First-principles data

Crystal & Symmetry & Theory & Energy spacing of the two uppermost valence bands [eV] \\
\hline
tetragonal Cs4HTeI & #107 & r²SCAN+rVV10 & 0.00 \\
monoclinic Ba2PoO5 & #15 & r2SCAN & 0.00 \\
ilmenite-type magnesium metagermanate & - & r2SCAN & 0.01 \\
rhombohedral lithium iron hydride Li4FeH6 & #167 & r2SCAN & 0.00 \\
Na2LiI3 & Immm & r²SCAN+rVV10 & 0.00 \\
triclinic C12H22CdN4O14 & #2 & r²SCAN+rVV10 & 0.09 \\
triclinic sodium molybdenum chloride NaMo6Cl13 & #2 & r²SCAN+U+rVV10 & 0.00 \\
orthorhombic lanthanum bismuth telluride LaBiTe & #62 & r²SCAN+rVV10 & 0.40 \\
rhombohedral sodium indium tin sulfide Na3In3SnS8 & #166 & r2SCAN & 0.00 \\
monoclinic LiBiB2O5 & #15 & r2SCAN & 0.17 \\
orthorhombic magnesium aluminium oxide & #62 & r2SCAN & 0.12 \\
monoclinic rubidium promethium holmium selenide Rb3Pm2HoSe6 & #12 & r²SCAN+rVV10 & 0.00 \\
rhombohedral Bi4Te3Se3 & #160 & r²SCAN+rVV10 & 0.22 \\
orthorhombic manganese zinc hydride MnZn2H5 & #44 & r2SCAN & 0.09 \\
Ra2PdO3 & Immm & r2SCAN & 0.34 \\
Ag3CoF6 & Immm & r²SCAN+U & 0.00 \\